Computed values

Calculations on a defect pair of substitutional P on the C site and substitutional Cl on the C site (P_C–Cl_C) in 4H-SiC (space group P6_3mc) (4H polytype, charge -1, spin 1/2, on the hexagonal site of C and the quasi-cubic site of C, about C1 symmetry, nucleus: C with 4 Si at 1.83 to 1.89 Å, 1.83 Å from the atom with the most spin) with r²SCAN on HSE06 geometries (remark: probably depends on the cell's size; in a test radical the isotropic part was over 25% off the all-electron value) yield an isotropic ¹³C hyperfine coupling a of 32.7 MHz and an axial ¹³C hyperfine coupling b (A∥ = a + 2b) of 1.97 MHz.

With HSE06, we obtain for Mg on C's site next to Si on C's site in C (space group Fd-3m) (charge +1, spin 1/2, about Cs symmetry, nucleus: C with 3 C at 1.47 to 1.66 Å and 1 Mg at 1.82 Å, 2.97 Å from the atom with the most spin, mean of 2 alike) (remark: probably depends on the cell's size) an isotropic ¹³C hyperfine coupling a of 7.88 MHz, an axial ¹³C hyperfine coupling b (A∥ = a + 2b) of 5.84 MHz, a net spin on the atom (in its Voronoi cell) of 0.045 electrons, a net s spin on the atom (in its PAW sphere) of 0.002 electrons and a net p spin on the atom (in its PAW sphere) of 0.030 electrons.